Q: What does rSCAN give for HfW4Se10 (P-3m1)?
A: The density of states within about 0.4 eV of the Fermi level is 0.420 states/eV per atom.